1. rhombohedral Br4LiSb [No. 166], neutral Sb(Li), 24-atom supercell, elemental reference states: PBE+D3(BJ) formation energy 0.82 eV
2. wurtzite AsIn, (11-20) surface, 10.7 Å thick film: r²SCAN+D3(BJ) ionization potential (IP) 5.25 eV [measured: AsIn (F-43m): ionisation energy = 5.31 eV (photothreshold)]
3. monoclinic PdPt2Si4Ti [No. 6]: DFT (PBE) electronic density of states near the Fermi level (within about 0.4 eV) 0.498 states/eV per atom
4. Na3BiO4 [I-42m], (100) surface, 10.5 Å film: MACE-MPA-0 (machine-learned potential) surface energy γ 0.63 J m⁻²
5. Al2NP [R3m]: PET-OMat-S+D3(BJ) (machine-learned potential) C44 51.91 GPa, Voigt-Reuss-Hill Poisson ratio ν_VRH 0.277, calculated Vickers hardness (empirical relation) 9.181 GPa, polycrystalline longitudinal sound velocity 8.425 km s⁻¹, shear sound speed (polycrystalline) 4.678 km s⁻¹, Debye temperature from elastic constants 632.1 K
6. Na2MnCl4 [Pbam], (010) surface, 12.0 Å film: revPBE ionization potential (IP) 5.57 eV
7. Al2Cu [P-3m1], Zn substituting for Al, 12.5% Zn: DFT-LDA electronic density of states near the Fermi level (within about 0.4 eV) 0.275 states/eV per atom
8. BiSb3Se6, Ti(Sb) (site 1 of 3) in a sheet, on 1 of 6 sublattice sites: MACE-MPA-0 (machine-learned potential) substitution energy E_sub -1.91 eV
9. cubic MnZn [No. 221], (1 1 0) surface, 10.4 Å thick film: DFT-LDA work function 4.75 eV
10. monoclinic C3GeSi4 [No. 8]: DFT (PBE) electronic density of states near the Fermi level (within about 0.4 eV) 0.129 states/eV per atom
11. InGaAsSb [Pmm2], (010) surface, 6.6 Å film: DFT (PBE) (remark: doubtful) work function 4.47 eV
12. BiS3Sb, 2D slab: HSEsol calculated Eg 1.22 eV
13. cubic FeO6Pb2Ta [No. 225], Zr(Fe), on 1 of 4 sublattice sites: DFT (PBEsol) total spin magnetic moment of the cell 14 Bohr magnetons, maximum site-projected spin moment 3.891 Bohr magnetons
14. monoclinic Hf2S6Zr [No. 12], 2D slab, 1-layer-thick film: DFT-LDA ionization potential (IP) 6.54 eV
15. trigonal Mo2SSeTe2 [No. 156], Bi(Mo) (next to 6 Te), on 1 of 8 sublattice sites: r²SCAN+rVV10 a-axis lattice constant 3.360 Å, length of lattice vector c 14.33 Å, average bond length at the dopant site (6 nearest neighbors) 3.101 Å, change in average atomic volume 4.732 %
16. MgZnO2 [R3m], (11-20) surface, 9.8 Å film: DFT (PBE) electron affinity χ 3.67 eV
17. BiRuO3 [R3c], neutral Bi-on-Ru antisite, 30-atom cell, from the pure elements: SevenNet-0 (machine-learned potential) (remark: doubtful: it relaxed to a cell whose proportions differ from the given one's by over 8%) formation energy -0.27 eV
18. FeSi-type RhSn, (0 0 1) surface, 10.3 Å thick film: DFT (PBEsol) surface energy γ 1.20 J m⁻²
19. SnGeSSe [Pmc21]: DFT (PBEsol) shear sound speed (polycrystalline) 2.122 km s⁻¹, Debye temperature from elastic constants 247.5 K
20. monoclinic ordered Hf0.5Zr0.5Se2 [No. 12], 2D slab, number of layers: 3: PBE+D3(BJ) ionization potential (IP) 5.45 eV
21. Ge4S3Se5 [C2], (100) surface, 5.1 Å film: DFT (PBE) electron affinity χ 4.55 eV
22. trigonal Ag5In3 [No. 164]: DFT (PBE) a-axis lattice constant 3.117 Å, length of lattice vector c 20.09 Å, mass density 8.677 g/cc, average nearest-neighbor distance ⟨dNN⟩ 2.971 Å, minimum distance between any two atoms 2.896 Å
23. β-Li3PO4 [Pmn21], Sn substituting for P, 1 in 4: revPBE total spin magnetic moment of the cell 1 Bohr magnetons, maximum site-projected spin moment 0.093 Bohr magnetons
24. monoclinic MoNW [No. 10], (1 1 0) surface, 4.9 Å thick film: DFT (PBE) average nearest-neighbor distance ⟨dNN⟩ 2.003 Å, geometric slab thickness excluding atomic radii 3.690 Å, minimum distance between any two atoms 1.971 Å